First-principles data

PbSnBr2I2 (Pm) (+0.8% biaxial strain in the (001) plane) was studied in rev-vdW-DF2, where its CBM effective mass equals 0.42 m_e.
HfGeO4 (I-4m2) was studied in rSCAN, where its CBM effective mass equals 0.51 m_e.